Simulation summary

[r²SCAN] Ti-Mn-Al compound Ti3Mn8Al (P3m1), neutral V_{Ti} (next to 1 Al, 12 Mn and 3 Ti), calculated in a cell of 36 atoms: average outward displacement of the defect's nearest neighbors = -0.026 Å, largest atomic shift in the host crystal = 0.152 Å
[r²SCAN] Ir-Zn-Al compound Ir2ZnAl (P4/mmm), neutral V_{Ir}, calculated in a cell of 32 atoms: average outward displacement of the defect's nearest neighbors = -0.071 Å, largest atomic shift in the host crystal = 0.110 Å
[r²SCAN] sodium calcium bismuth oxide (Na3Ca2BiO6) (Fddd), neutral V_{Ca}, calculated in a cell of 24 atoms: average outward displacement of the defect's nearest neighbors = 0.140 Å, largest atomic shift in the host crystal = 0.208 Å
[HSE] PbCd3Se2Te2 (Pm), neutral Te_{Pb}, calculated in a cell of 32 atoms: average outward displacement of the defect's nearest neighbors = -0.074 Å, largest atomic shift in the host crystal = 0.302 Å
[r²SCAN] yttrium silicide (Y4Si3) (I-43d), neutral V_{Y}, calculated in a cell of 28 atoms: average outward displacement of the defect's nearest neighbors = -0.047 Å, largest atomic shift in the host crystal = 0.409 Å
[r²SCAN] Fe-Pd compound Fe2Pd (Fd-3m), neutral Fe_{Pd}, calculated in a cell of 24 atoms: average outward displacement of the defect's nearest neighbors = -0.017 Å, largest atomic shift in the host crystal = 0.020 Å
[r²SCAN] In2AlPSb2 (Cm), neutral P_{Al} (next to 2 P and 2 Sb), calculated in a cell of 36 atoms: average outward displacement of the defect's nearest neighbors = 0.018 Å, largest atomic shift in the host crystal = 0.237 Å
[r²SCAN] BiRu3O6 (R3), neutral O vacancy (4-fold site), 30-atom cell: average outward displacement of the defect's nearest neighbors = -0.202 Å, largest atomic shift in the host crystal = 0.571 Å
[r²SCAN] rubidium cobalt nickel sulfide (Rb2CoNi2S4) (Fmmm), neutral V_{Co}, calculated in a cell of 36 atoms: average outward displacement of the defect's nearest neighbors = 0.192 Å, largest atomic shift in the host crystal = 0.237 Å
[r²SCAN] Nb5Pt4Cu (P4/mmm), neutral Nb vacancy (site 3 of 3), 40-atom cell: average outward displacement of the defect's nearest neighbors = -0.037 Å, largest atomic shift in the host crystal = 0.136 Å
[r²SCAN] hafnium titanium silicide (Hf3Ti5Si8) (Pm), neutral Ti_{Hf} (site 1 of 3), calculated in a cell of 32 atoms: average outward displacement of the defect's nearest neighbors = -0.041 Å, largest atomic shift in the host crystal = 0.051 Å
[HSE] LiBC2O4F2 (Cmcm), neutral O vacancy (site 1 of 2), 40-atom cell: average outward displacement of the defect's nearest neighbors = -0.266 Å, largest atomic shift in the host crystal = 0.539 Å
[r²SCAN] Ca-Ag-Al compound Ca2AgAl7 (P4mm), neutral V_{Al} (site 3 of 5), calculated in a cell of 40 atoms: average outward displacement of the defect's nearest neighbors = -0.103 Å, largest atomic shift in the host crystal = 0.106 Å
[r²SCAN] tantalum tungsten molybdenum nitride (TaW3Mo2N6) (P3m1), neutral V_{N} (site 3 of 6), calculated in a cell of 48 atoms: average outward displacement of the defect's nearest neighbors = -0.135 Å, largest atomic shift in the host crystal = 0.163 Å
[r²SCAN] Ga3Al2P2Sb3 (R3m), neutral Ga_{Al} (next to 3 P and 1 Sb), calculated in a cell of 30 atoms: average outward displacement of the defect's nearest neighbors = 0.006 Å, largest atomic shift in the host crystal = 0.017 Å
[r²SCAN] Mg-Mn-Bi compound Mg14MnBi (P-6m2), neutral Mn_{Mg} (next to 1 Bi, 10 Mg and 1 Mn), calculated in a cell of 32 atoms: average outward displacement of the defect's nearest neighbors = -0.044 Å, largest atomic shift in the host crystal = 0.108 Å
[r²SCAN] Ir7Pt (Fm-3m), neutral Ir-on-Pt antisite, 32-atom cell: average outward displacement of the defect's nearest neighbors = -0.023 Å, largest atomic shift in the host crystal = 0.023 Å
[r²SCAN] Ta2Nb6AsP7 (Pm), neutral V_{P} (site 1 of 7), calculated in a cell of 32 atoms: average outward displacement of the defect's nearest neighbors = 0.022 Å, largest atomic shift in the host crystal = 0.064 Å
[r²SCAN] Nb12PtSn3 (Pmmm), neutral Nb vacancy (site 5 of 5), 32-atom cell: average outward displacement of the defect's nearest neighbors = -0.004 Å, largest atomic shift in the host crystal = 0.128 Å
[r²SCAN] Pt-Pd-Bi compound PtPd12Bi3 (P4/mmm), neutral V_{Pd} (site 3 of 5), calculated in a cell of 32 atoms: average outward displacement of the defect's nearest neighbors = -0.029 Å, largest atomic shift in the host crystal = 0.063 Å
[r²SCAN] PtCu2Al (C2/m), neutral Cu-on-Al antisite, 36-atom cell: average outward displacement of the defect's nearest neighbors = -0.009 Å, largest atomic shift in the host crystal = 0.069 Å
[r²SCAN] indium gallium aluminum phosphide (InGa6AlP8) (P1), neutral V_{Ga} (site 2 of 6), calculated in a cell of 32 atoms: average outward displacement of the defect's nearest neighbors = 0.026 Å, largest atomic shift in the host crystal = 0.599 Å
[r²SCAN] Sr-Ir-Zn compound SrIr5Zn7 (C2), neutral V_{Zn} (next to 4 Ir, 1 Sr and 5 Zn), calculated in a cell of 26 atoms: average outward displacement of the defect's nearest neighbors = 0.004 Å, largest atomic shift in the host crystal = 0.421 Å
[r²SCAN] Ba-Zn-Al compound BaZn2Al (R3m), neutral Al_{Zn} (site 1 of 2), calculated in a cell of 32 atoms: average outward displacement of the defect's nearest neighbors = 0.016 Å, largest atomic shift in the host crystal = 0.148 Å
[GGA-PBEsol] Ti-Co-Al compound TiCo4Al5 (P4/mmm), neutral V_{Ti}, calculated in a cell of 40 atoms: average outward displacement of the defect's nearest neighbors = -0.026 Å, largest atomic shift in the host crystal = 0.051 Å
[r²SCAN] InGa3P3As (Pm), neutral Ga vacancy (site 3 of 3), 32-atom cell: average outward displacement of the defect's nearest neighbors = -0.146 Å, largest atomic shift in the host crystal = 0.174 Å
[r²SCAN] CuCrGeS4 (C2/m), neutral V_{Ge}, calculated in a cell of 28 atoms: average outward displacement of the defect's nearest neighbors = 0.066 Å, largest atomic shift in the host crystal = 0.151 Å
[r²SCAN] Ni-Au compound Ni3Au4 (I4/mmm), neutral V_{Ni} (13-fold site), calculated in a cell of 35 atoms: average outward displacement of the defect's nearest neighbors = -0.069 Å, largest atomic shift in the host crystal = 0.226 Å
[GGA-PBEsol] InAl4As2Sb3 (Cm), neutral V_{Al} (site 4 of 4), calculated in a cell of 30 atoms: average outward displacement of the defect's nearest neighbors = -0.310 Å, largest atomic shift in the host crystal = 0.734 Å
[r²SCAN] magnesium aluminum selenide (Mg3Al2Se6) (R3), neutral V_{Se} (site 1 of 4), calculated in a cell of 33 atoms: average outward displacement of the defect's nearest neighbors = -0.312 Å, largest atomic shift in the host crystal = 0.467 Å
[r²SCAN] Ni-Cu compound NiCu3 (C2/m), neutral V_{Cu} (site 1 of 3), calculated in a cell of 32 atoms: average outward displacement of the defect's nearest neighbors = -0.029 Å, largest atomic shift in the host crystal = 0.046 Å
[r²SCAN] LaPt (Cmcm), neutral Pt vacancy, 24-atom cell: average outward displacement of the defect's nearest neighbors = 0.040 Å, largest atomic shift in the host crystal = 0.123 Å